Crystal  Symmetry  Case  Method  Remark  Result
TaTi3Se8  P-3m1  -  PBE+D3(BJ)  -  average volume per atom 20.6 Å³/atom
LiBe2SiGe  P4/nmm  -1% biaxial strain in the (001) plane  r2SCAN meta-GGA  doubtful  D(E) averaged from about 0.2 eV below to about 0.2 eV above EF 0.198 states/eV per atom
divanadium hydride  C2/m  ε_biax = +2% in the (001) plane  PET-OMAD-S (machine-learned potential)  -  average volume per atom 9.5 Å³/atom
Mn1 Te2 Zn1  Cm  -  GGA-PBEsol  -  ⟨dNN⟩ (Zn site, 4-fold coordination) 2.635 Å
Ge2 Sb1 Sc1 Se5  P3m1  -  rVV10  without LO-TO splitting  maximum zone-center phonon frequency (no LO-TO splitting) 250 cm-1
Cr1 Ge2 O20 Sn7  C2/m  -  r2SCAN meta-GGA  -  magnetic moment 0.07 μB/atom
Bi1 Sb1 Se3  R3m  -  PBE+D3(BJ)  -  G_Hill 25.38 GPa; Young's modulus (Voigt–Reuss–Hill average) 63.00 GPa; stiffness matrix element C11 90.03 GPa; stiffness matrix element C12 24.50 GPa; stiffness matrix element C13 25.69 GPa; stiffness matrix element C33 48.37 GPa
copper(II) sulfide  P4₂/mmc  [110] axis strained uniaxially by -3%  PBE+D4  -  D(E) averaged from about 0.2 eV below to about 0.2 eV above EF 0.385 states/eV per atom; mean Fermi speed 6.264 10⁵ m/s; strain-induced change in total energy -0.169 meV/atom; σ (uniaxial, tension positive) 0.094 GPa